h-BN (P6₃/mmc, no. 194), Al–B complex (Al(B)–B(N)), at the measured lattice, charge +1, spin 1/2, about Cs symmetry, nucleus: N with 3 B at 1.45 Å, 3.15 Å from the atom with the most spin, mean of 2 alike; DD-PBE0 on HSE06 geometries; ¹⁴N isotropic hyperfine coupling constant 2.81 MHz; ¹⁴N anisotropic hyperfine constant b (A∥ = a + 2b) 1.17 MHz; quadrupolar coupling constant C_Q for nitrogen-14 0.05 MHz; atomic spin population (Voronoi partitioning) 0.021 electrons
wurtzite AlN (P63mc), Ga on Al's site next to Li on Al's site, charge 0, spin 1, about Cs symmetry, nucleus: N with 3 Al at 1.83 to 1.86 Å and 1 Li at 1.90 Å, 3.4 Å from the atom with the most spin, mean of 2 alike; r2SCAN on HSE06 geometries (remark: in a test radical the isotropic part was over 25% off the all-electron value); ¹⁴N isotropic hyperfine coupling constant 4.24 MHz; ¹⁴N anisotropic hyperfine constant b (A∥ = a + 2b) 2.52 MHz
β-Si₃N₄ (P6₃/m, no. 176), substitutional Pb on the Si site, charge -1, spin 1/2, about Cs symmetry, nucleus: N with 2 Si at 1.66 Å and 1 Pb at 2.12 Å, 2.12 Å from the atom with the most spin; PBEsol on HSE06 geometries (remark: this charge is never the stable one); ¹⁴N isotropic hyperfine coupling constant 48.6 MHz; ¹⁴N anisotropic hyperfine constant b (A∥ = a + 2b) 5.28 MHz; quadrupolar coupling constant C_Q for nitrogen-14 -1.99 MHz; atomic spin population (Voronoi partitioning) 0.112 electrons